| compound | symmetry | functional | formation energy [eV per atom] |
|---|---|---|---|
| NaPSe2 | R-3m | PET-OMat-S (machine-learned potential) | -0.36 |
| Ca4TaNbN6 | C2 | PBEsol | -1.32 |
| LiCuH | P4/mmm | PBEsol | 0.00 |
| HgZnSn2Bi4 | I-4 | HSE06 | 0.06 |